the gas-phase dissociative ionization e⁻ + Fe(dmbd)(CO)2 → Fe(CO)2⁺ + dmbd + 2 e⁻ (dmbd: 2,3-dimethylbutadiene) was studied in r²SCAN-D4//ωB97X-D3(BJ) (remark: not checked against measurements; a ground state's spin is unsure), where its thermodynamic energy threshold E<sub>thr</sub> at 0 K equals 9.31 eV.